Computed values

Crystal  Symmetry  Case  Theory  Remark  Result
amorphous ternary oxide containing indium and zinc in a mole ratio of 1 to 2  -  In atom (bonded to 6 O; 3.63 Å from the defect) at an O vacancy holding two H (charge +2; as one H on metal and a hydroxyl; the missing O was bonded to 2 In and 2 Zn; nearest metals Zn at 1.9 Å, In at 2.0 Å, In at 2.3 Å, Zn at 3.0 Å and Zn at 3.5 Å)  LAK on r²SCAN geometries  such values missed their lab check, which had only other elements; a learned potential made the glass  QCC C_Q for In-115 -169 MHz
amorphous 1:1:2 indium-gallium-zinc oxide  -  Zn atom (neighbours O at 1.92, 1.97, 1.98 and 2.06 Å; nearest metal Zn at 2.86 Å), undefected host, quenched structure no. 3  r²SCAN ΔSCF  not checked against measurements; a learned potential made the glass  E_B(Zn 2p) − ⟨E_B(Zn 2p, defect-free film)⟩ -0.25 eV
clean (0001) facet of Ru  -  (cyclopentadienyl)tris(dimethylamido)hafnium adsorbed on a full inhibitor layer of trichloro(propyl)silane (bound by Si(nPr)Cl3 → SiC3H7Cl* + 2 Cl*; 1.3 per nm²), in-plane cell area 1.57 nm², pressure of the gas 10 Pa  transition-state theory on optB88-vdW//r²SCAN+rVV10  not checked against measurements; with estimated vibrations  log₁₀ of the equilibrium fractional surface coverage of the undissociated molecule at 250 °C, reactions excluded 0.0
H interstitial near where Al₂O₃ meets the (0001) face of Al₀.₂₅Ga₀.₇₅N  -  4.6 Å into the Al0.25Ga0.75N from interface 1, the Ga face, (0001), of Al0.25Ga0.75N against Al2O3, bonded to 1 N at charge +1, bonded to 1 Al + 2 Ga at charge -1, Fermi level at the VBM of Al0.25Ga0.75N, against H2 molecules  r²SCAN  one site in one model; not checked against measurements  formation energy for a defect charge of +1 -0.31 eV
SiH₄ on Br/Mo(110) at an Br precoverage of 3.6 atoms/nm²  -  cell cross-section 1.12 nm^2  r²SCAN+rVV10//rev-vdW-DF2  the same calculation in rev-vdW-DF2 missed its lab check on clean surfaces; an adsorbed state may be short-lived; it may split as it lands  surface binding energy of the adsorbate, E_b (negative if bound) -2.53 eV; adsorption energy penalty vs. the clean surface (positive = weaker binding) 0.26 eV
amorphous WO₃ with 4.1 × 10¹⁴ OH/cm² (model of W native oxide)  -  reaction O-H* + HfCpCl3 → O-Hf(C5H5)Cl2* + HCl (HfCpCl3 = trichloro(cyclopentadienyl)hafnium), simulation cell cross-section 1.46 nm²  rev-vdW-DF2//r²SCAN+rVV10  r2SCAN+rVV10 missed its lab check on barriers; a lower path may exist; one patch of a glass that a learned potential made  activation barrier from the adsorbed state 0.58 eV; E_TS relative to the separated reactants -0.42 eV
gas-phase dissociation GaMe2(dmae) → GaMe2 + dmae  -  dmae: 2-dimethylaminoethoxo  r²SCAN-D4//ωB97X-D3(BJ)  not checked against measurements  BDE at 0 K 4.33 eV
nitrogen substituting for oxygen in amorphous gallium zinc oxide with Ga:Zn = 5:1  -  site: O, original bond lengths: O–Ga 1.90 and 1.92 Å, O–Zn 2.01 and 2.12 Å  HSE06 (relaxed in HSE06)  a learned potential made the glass; not checked against measurements, and a related check on crystals missed; one site in one model  O-vacancy filling reaction energy vs. ½N₂ (q_empty = 0, q_filled = -1, E_F at CBM, favorable below zero) -0.76 eV; O-vacancy filling reaction energy vs. ½N₂ (q_empty = +2, q_filled = -1, E_F at CBM, favorable below zero) -2.49 eV
single Ag atom on freestanding graphene with an alternating N/O-substituted divacancy of 4 rim atoms  -  initial adsorption site, periodic layer of 70 atoms per supercell  r²SCAN+rVV10  -  work function of the face carrying the atom 3.54 eV
the gas-phase ion-pair formation e⁻ + WCl5(AsH3) → WCl4(AsH3)⁺ + Cl⁻ + e⁻  -  -  B2GP-PLYP-D3(BJ)//ωB97X-D3(BJ)  not checked against measurements  thermochemical threshold at 0 K 6.85 eV
amorphous 5:1:3 indium-gallium-zinc oxide  -  O atom (bonded to 1 In, 1 Ga and 2 Zn; 2.69 Å from the defect) at interstitial H (charge -1; as a hydroxyl; nearest metals Zn at 2.4 Å, In at 2.6 Å, In at 2.7 Å, In at 2.7 Å and In at 2.8 Å)  r²SCAN  not checked against measurements; a learned potential made the glass; it may ionize in a larger cell; metals trap two of the electrons, and in HSE06 such forms are almost never as stable as charge +1; without the cell's charged background, about 0.2 eV higher per unit of positive charge; with the core hole its sign may differ  initial-state oxygen 1s core-electron binding energy minus its mean value in the film without defects -0.28 eV; O 1s binding energy shift in the initial-state approximation, relative to the same atom without the defect -0.19 eV
gaseous Fe(C2H4)(CO)3  -  name: tricarbonyl(ethylene)iron  PBE0-D3(BJ)//ωB97X-D3(BJ)  a ground state's spin is unsure  singlet–triplet electronic energy gap (E_S − E_T) 0.21 eV
AlH(CH₃)I adsorbed on θ-CuAl₂(001) with Al termination  -  -  rev-vdW-DF2  -  Al–I bond distance in the adsorbate 2.66 Å
the gas-phase dissociative ionization e⁻ + MoF5(NHtBu) → MoF5⁺ + NHtBu + 2 e⁻  -  -  r²SCAN-D4//ωB97X-D3(BJ)  not checked against measurements  thermochemical threshold at 0 K 12.06 eV
single gas-phase pair of neutral N and Kr atoms  -  lowest state identified, negative values mean the krypton end is negative  scalar-relativistic r²SCAN  -  dipole moment with the atoms 2.6 Å apart 0.35 D; dipole moment with the atoms 2.8 Å apart 0.21 D; dipole moment with the atoms 3 Å apart 0.12 D; dipole moment with the atoms 3.25 Å apart 0.06 D
H₂S on fluorinated monoclinic HfO₂(1̄11) with 18.3 F/nm²  -  0.76 intact molecules per nm²  r²SCAN+rVV10  the surface is metastable, as it has a lower form; a bond of the surface opens  energy cost of deforming the surface to its adsorbed geometry 0.40 eV; energy cost of distorting the adsorbate from its free geometry to its adsorbed geometry 0.00 eV; adsorbate-surface interaction energy E_int at the adsorbed geometry -1.06 eV; nonlocal dispersion contribution to the adsorption energy -0.20 eV; ΔZPE_ads 0.10 eV; highest harmonic vibrational frequency of the adsorbate 2698 cm-1
La-substituted Al₀.₈₃Sc₀.₁₇N in the layered hexagonal phase, kept flat, with La at 2.08% cation-site occupancy  -  stress-free, Al₃₉Sc₈LaN₄₈ SQS supercell, one configuration  r²SCAN+rVV10  not checked against measurements  energy relative to the wurtzite phase 170.5 meV per formula unit
model of the native oxide film on cobalt, wurtzite CoO(0001) with bridging OH at a surface density of 5.7 nm⁻²  -  tetrakis(dimethylamido)hafnium adsorbed on a full inhibitor layer of butanethiol (bound by BuSH + OH* → C4H9S* + H2O; 5.7 per nm²), in-plane cell area 1.40 nm², pressure of the gas 10 Pa  transition-state theory on optB88-vdW//r²SCAN+rVV10  not checked against measurements; this method nearly closes the oxide's gap; with estimated vibrations  log₁₀ of the equilibrium fractional surface coverage of the undissociated molecule at 250 °C, reactions excluded -8.6
wurtzite ZnO with Na on 4.17% of the cation sites and compensating vacancies on 2.08% of the O sites  -  stress-free, one quasi-random Zn46Na2O47 cell  LDA  not checked against measurements  lattice constant a 3.206 Å; c-axis lattice constant 5.168 Å
solution-phase reaction H₂O + Si(OH)₃(OSiH₃) → SiH₃(OH) + Si(OH)₄ (solvent: water)  -  in pure water, 1 M undissociated molecules, continuum solvation only  PBE0-D3(BJ)/SMD//B3LYP-D4  checked against only a few measurements  Δ_rG(25 °C) 5.0 kJ/mol
interstitial O in amorphous In-Ga-Zn oxide (In:Ga:Zn = 1:3:6)  -  at a site where it rests at charge 0 as a peroxide ion, with O bonded to Ga at 1.93 Å, Ga at 1.95 Å, and O bonded to Zn at 1.97 Å, Zn at 2.05 Å  HSE06 (relaxed in HSE06)  a learned potential made the glass; not checked against measurements, and a related check on crystals missed; one site in one model  (0/-2) thermodynamic transition level above the valence band edge 1.68 eV
B₇WY₃  Cmcm  r²SCAN meta-GGA geometry, axes labelled b, c, a from longest to shortest  HSE06  -  a-axis ρ₀λ figure of merit in the constant-mean-free-path approximation 58.4 ×10⁻¹⁶ Ω m²; b-axis ρ₀λ figure of merit in the constant-mean-free-path approximation 96.2 ×10⁻¹⁶ Ω m²; resistivity–mean free path product for transport along c, constant-λ approximation 90.9 ×10⁻¹⁶ Ω m²; ratio λ/⟨σ⟩ of mean free path to direction-averaged conductivity (constant λ) 77.9 ×10⁻¹⁶ Ω m²
single gas-phase pair of neutral Si and Ar atoms  -  lowest-energy state found, with respect to the isolated atoms  scalar-relativistic ωB97M-V  not checked against measurements  interatomic potential energy U(r) at r = 1 Å 80.02 eV; interatomic potential energy U(r) at r = 1.1 Å 53.49 eV; interatomic potential energy U(r) at r = 1.2 Å 35.31 eV; interatomic potential energy U(r) at r = 1.3 Å 23.26 eV; interatomic potential energy U(r) at r = 1.4 Å 15.39 eV; interatomic potential energy U(r) at r = 1.5 Å 10.25 eV
Al₂O₃ (amorphous, bare surface)  -  surface Al atom (bonded to 3 O, and to C of the adsorbate; 0.2 Å below the adsorbate-free surface's top heavy atom) beside reacted AlMe3 (split into C2H6Al (on Al and O) and CH3 (on Al)), surface coverage 0.90 nm⁻²  r²SCAN on r²SCAN+rVV10 geometries  one small patch, and a learned potential made the glass; other products may be lower  initial-state Bader charge of Al (no core hole) 2.46 e; Bader atomic charge q(Al) in the core-hole final state, hole charge counted 2.82 e
the gas-phase reaction SiH2(NEt2)2 + H2O → SiH(NEt2)2(OH) + H2  -  -  transition-state theory on PBE0-D3(BJ)  not checked against measurements; the barrier from the reactants' complex may be much higher  base-10 logarithm of the per-molecule reaction rate in s⁻¹ at 200 °C and p(co-reactant) = 100 Pa -10.7; base-10 logarithm of the per-molecule reaction rate in s⁻¹ at 300 °C and p(co-reactant) = 100 Pa -8.6; base-10 logarithm of the per-molecule reaction rate in s⁻¹ at 400 °C and p(co-reactant) = 100 Pa -7.0
the gas-phase dissociative ionization e⁻ + AlMe2(OAc) → AlMe2 + OAc⁺ (rearranged) + 2 e⁻  -  -  B2GP-PLYP-D3(BJ)//ωB97X-D3(BJ)  not checked against measurements  thermochemical threshold at 0 K 13.59 eV
α-AlF₃  -  cobalt at the aluminum position  HSE06  a further charge may be stable; this method missed its lab check  max. stable charge state q 1 e; lower limit of the stable charge states -1 e
gas-phase dissociation Hguan⁺ → CH3CHNHC(N(CH3)2)NCH(CH3)2 + CH3⁺  -  parent molecule: N,N'-diisopropyl-N'',N''-dimethylguanidine  ωB97M-V//ωB97X-D3(BJ)  not checked against measurements  ΔE of dissociation at 0 K 6.10 eV
solid-to-gas transition 2 BeCl₂ → Be₂Cl₄  -  chain structure, space group Ibam, 2 formula units per primitive cell  rev-vdW-DF2  this method missed its lab check on differences between like compounds; this functional's sublimation energies depend on the pseudopotentials  static-lattice sublimation energy 159.6 kJ/mol; ΔH_subl at T = 298 K 155.7 kJ/mol
gas-phase ion-pair formation e⁻ + Mn(MeCp)(CO)3 → Mn(CO)3⁺ + MeCp⁻ + e⁻  -  -  PBE0-D3(BJ)//ωB97X-D3(BJ)  not checked against measurements; the double hybrid and the other functionals disagree  thermochemical threshold at 0 K 9.54 eV
electron-impact ion-pair formation from gas-phase Zr(NH₂)₂ yielding Zr(NH₂)⁺ and NH₂⁻  -  -  CCSD(T)//ωB97X-D3(BJ)  not checked against measurements; a ground state's spin is unsure  thermochemical threshold at 0 K 9.70 eV
interstitial H in amorphous In-Ga-Zn-O with an In:Ga:Zn atomic ratio of 3:1:1  -  structure 4, 168 atoms per cell  r²SCAN + transition-state theory  a learned potential made the glass; not checked against measurements  D_H/D_D at 100 °C 1.1; D_H/D_D at 200 °C 1.2; D_H/D_D at 300 °C 1.3; D_H/D_D at 400 °C 1.3